Compound & Space group & experimental value & Theory & Calculated least direct gap [eV] & Calculated band gap with spin-orbit coupling [eV] & Density [g/cm³] & Energy above competing phases [meV/atom] \\
\hline
monoclinic Ag₂HgGeS₄ & Pc & Ag2HgGeS4 (orthorhombic): density = 5.629 g/cm³ (calculated from X-ray cell) & r2SCANh & 1.52 & 1.50 & 5.54 & -11 \\